Simulation summary

Crystal & Case & Functional & Remark & Isotropic ¹³C hyperfine coupling a [MHz] & Axial ¹³C hyperfine coupling b (A∥ = a + 2b) [MHz] & Net spin on the atom (in its Voronoi cell) [electrons] & Net s spin on the atom (in its PAW sphere) [electrons] \\
\hline
zincblende SiC & phosphorus-hydrogen pair (P_Si–Hᵢ), 3C polytype, charge +1, spin 1/2, about C3v symmetry, nucleus: C with 4 Si at 1.87 to 1.90 Å, 3.56 Å from the atom with the most spin, mean of 3 alike & HSE & this charge is never the stable one & 7.32 & 0.22 & 0.001 & 0.001 \\